Simulation summary

| formula | system | method | remark | result |
|---|---|---|---|---|
| O adatom on Ni/Si-terminated NiSi(111) with 8.6 CO per nm² preadsorbed | surface cell area 1.16 nm² | rev-vdW-DF2 | the surface itself rearranges; the layer rearranges into a higher form than its reference, and a lower one may exist | d(O_ads–Si_surf), shortest 1.68 Å |
| H2O adsorbed on a silicon-terminated NbSi2(10-12) slab precovered with 13.7 oxygen atoms per nm² | surface cell area 1.53 nm² | rev-vdW-DF2 | the surface itself rearranges; the layer rearranges into a lower form than its reference; the layer has a lower arrangement that the search missed; may include a further rebuilding of the surface | d(O_ads–Si_surf), shortest 1.88 Å; d_max(O-H) within the adsorbate 1.02 Å |